{"formula": "ordered Cs₁.₅Rb₀.₅Se₃", "sg": "Cm, No. 8", "xc": "MACE-MPA-0 (machine-learned potential)", "remark": "doubtful: it relaxed to a cell whose proportions differ from the given one's by over 8%", "v_t (polycrystal) [km/s]": 1.051, "Debye temperature derived from elastic moduli [K]": 102.1}
{"formula": "Hg₂ZnTeS₂", "sg": "Imm2, No. 44", "xc": "PET-MAD-S 1.6 (machine-learned potential)", "v_t (polycrystal) [km/s]": 1.582, "Debye temperature derived from elastic moduli [K]": 177.4}
{"formula": "Yb4SO3", "sg": "Pm-3m", "xc": "MACE-MPA-0 (machine-learned potential)", "v_t (polycrystal) [km/s]": 2.153, "Debye temperature derived from elastic moduli [K]": 285.3}
{"formula": "ordered Sc₀.₅Al₀.₂₅In₀.₂₅N", "sg": "Cm, No. 8", "xc": "PET-OMat-S (machine-learned potential)", "v_t (polycrystal) [km/s]": 4.718, "Debye temperature derived from elastic moduli [K]": 697.3}
{"formula": "Mg2Cd2SeS3", "sg": "Cm", "xc": "PET-OMAD-S (machine-learned potential)", "v_t (polycrystal) [km/s]": 2.005, "Debye temperature derived from elastic moduli [K]": 231.8}
{"formula": "CaYScTe₂Se₂", "sg": "P2/m, No. 10", "xc": "PET-OMat-S+D3(BJ) (machine-learned potential)", "v_t (polycrystal) [km/s]": 2.376, "Debye temperature derived from elastic moduli [K]": 256.4}
{"formula": "TaNbTe8", "sg": "P422", "xc": "PET-OMat-S (machine-learned potential)", "v_t (polycrystal) [km/s]": 1.284, "Debye temperature derived from elastic moduli [K]": 137.6}
{"formula": "Au2As2P", "sg": "C2/m", "xc": "PET-OMat-S (machine-learned potential)", "v_t (polycrystal) [km/s]": 1.579, "Debye temperature derived from elastic moduli [K]": 188.3}
{"formula": "ordered Zn₀.₇₅Cd₀.₂₅Te₀.₂₅Se₀.₅S₀.₂₅", "sg": "Cm, No. 8", "xc": "PET-OMAD-S (machine-learned potential)", "v_t (polycrystal) [km/s]": 2.082, "Debye temperature derived from elastic moduli [K]": 239.9}
{"formula": "SnSiC2", "sg": "P-4m2", "xc": "DFT (LDA)", "v_t (polycrystal) [km/s]": 4.753, "Debye temperature derived from elastic moduli [K]": 671.3}
{"formula": "ZnAlInSe₄", "sg": "I-4, No. 82", "xc": "DFT (LDA)", "v_t (polycrystal) [km/s]": 2.165, "Debye temperature derived from elastic moduli [K]": 247.9}
{"formula": "AgAlSSe", "sg": "Cc", "xc": "DFT (PBE)", "v_t (polycrystal) [km/s]": 2.121, "Debye temperature derived from elastic moduli [K]": 248.3}
{"formula": "PtPdAuIn", "sg": "Pmm2", "xc": "DFT (PBE)", "v_t (polycrystal) [km/s]": 1.637, "Debye temperature derived from elastic moduli [K]": 213.1}
{"formula": "ordered Na₂MgSe₀.₅S₁.₅", "sg": "Fmm2, No. 42", "xc": "DFT (PBEsol)", "v_t (polycrystal) [km/s]": 2.454, "Debye temperature derived from elastic moduli [K]": 277.9}
{"formula": "TiSn₃S₄TeSe₃", "sg": "Cm, No. 8", "xc": "PET-OMAD-S (machine-learned potential)", "v_t (polycrystal) [km/s]": 1.992, "Debye temperature derived from elastic moduli [K]": 227.5}
{"formula": "Ge5C3", "sg": "P-43m", "xc": "DFT (LDA)", "v_t (polycrystal) [km/s]": 4.004, "Debye temperature derived from elastic moduli [K]": 544.5}
{"formula": "Cd₄Zn₂Te₅S", "sg": "P1, No. 1", "xc": "Stillinger-Weber (force field)", "v_t (polycrystal) [km/s]": 1.979, "Debye temperature derived from elastic moduli [K]": 211.4}
{"formula": "Cs₃Bi₂AsF₁₈", "sg": "P-3, No. 147", "xc": "PET-MAD-S 1.6 (machine-learned potential)", "v_t (polycrystal) [km/s]": 1.192, "Debye temperature derived from elastic moduli [K]": 149.9}
{"formula": "Si6SnC5", "sg": "P31m", "xc": "SevenNet-l3i5 (machine-learned potential)", "v_t (polycrystal) [km/s]": 4.307, "Debye temperature derived from elastic moduli [K]": 606.1}
{"formula": "ordered InAl₀.₂₅Ga₀.₇₅O₃", "sg": "R3, No. 146", "xc": "DFT (PBE)", "v_t (polycrystal) [km/s]": 3.333, "Debye temperature derived from elastic moduli [K]": 494.9}
{"formula": "ordered AlP₀.₈As₀.₂", "sg": "R3m, No. 160", "xc": "DFT (PBE)", "v_t (polycrystal) [km/s]": 4.194, "Debye temperature derived from elastic moduli [K]": 500.1}
{"formula": "In2Al5AsP6", "sg": "Cm", "xc": "PET-MAD-S 1.6 (machine-learned potential)", "v_t (polycrystal) [km/s]": 3.480, "Debye temperature derived from elastic moduli [K]": 409.8}
{"formula": "ordered Zn₀.₅Cd₀.₅Ga₂O₄", "sg": "F-43m, No. 216", "xc": "DFT (PBEsol)", "v_t (polycrystal) [km/s]": 3.195, "Debye temperature derived from elastic moduli [K]": 480.5}
{"formula": "LuThAl6", "sg": "P-6m2", "xc": "DFT (PBEsol)", "v_t (polycrystal) [km/s]": 2.821, "Debye temperature derived from elastic moduli [K]": 346.0}